Simulation summary

compound, symmetry, functional, result
trigonal CdHfN₂, "P3m1, no. 156", LDA, enthalpy of formation -1.02 eV/atom
orthorhombic HRhS₂, "Pmn2₁, no. 31", r2SCAN+D3(BJ), median optical transition energy 2.452 eV